compound, symmetry, system, functional, result
Ge3Mo2Si5V2, Amm2, "W replacing vanadium (W_V) (next to 3 Ge and 7 Si), substitution level 1/6", rev-vdW-DF2, density of states within about 0.4 eV of the Fermi level 0.338 states/eV per atom
Mo2Ta3W3, Immm, "(1 0 0) surface plane, film 8.0 angstroms in thickness", GGA-PBEsol, density of states within about 0.2 eV of the Fermi level 1.046 states/eV per atom